| formula | space group | case | method | remark | density of states within about 0.2 eV of the Fermi level [states/eV per atom] |
|---|---|---|---|---|---|
| Cs2BiF6 | Fm-3m | - | DFT (r2SCAN) | - | 0.547 |
| SrMg2Zn2In2 | R-3m | (11-20) surface, film thickness 6.9 Å | hybrid DFT (HSE06) | doubtful | 0.324 |